SrPt3Ga2 (P6/mmm) by SCAN -> density of states within about 0.2 eV of the Fermi level 0.248 states/eV per atom